Computed values

## Y3Cu2Ga7 [R-3m]
DFT-r2SCAN results
reflectance (450 nm): 62 %
reflectance (550 nm): 60 %
reflectance (633 nm): 61 %
reflectance (650 nm): 61 %